| Formula | Case | Theory | Remark | Bader charge of Mo (ground state) [e] | Bader charge of Mo (with the core hole, counting its charge) [e] | Range of the initial-state Mo 3d5/2 shifts over the like atoms (highest less lowest) [eV] |
|---|---|---|---|---|---|---|
| p(2×1)-O/Mo(110) (0.5 ML, threefold hollow) | surface Mo atom (bonded to O and 10 Mo, and to F of the adsorbate; 1.1 Å below the adsorbate-free surface's top heavy atom; one of 4 alike) beside reacted MoF6 (split into F4Mo (on Mo and O) and 2 × F (on Mo)), coverage = 0.89/nm2 | r2SCAN on r2SCAN+rVV10 geometries | other products may be lower | 0.57 | 0.13 | 0.16 |